DFT results

formula, system, functional, remark, "E_t − E_v (+2/+1), a-In2O3 [eV]"
"Fe replacing In, plus added H, near the interface of an amorphous HfO2 layer on amorphous In2O3", 3.0 Å from interface 1 on the amorphous In2O3 side, hybrid DFT (HSE06), one site in one model; a metastable level; the glass itself may hold the carrier; not checked against measurements, 1.21